First-principles data

1. 1T-hafnium diselenide (P3̄m1): r2SCAN+D3(BJ) electron band mass 0.49 m_0